Computed values

formula, symmetry, case, method, work function [eV]
NiPt5Si3, Amm2, "(010) slab, 16.9 Å thick layer", DFT (r2SCAN), 5.15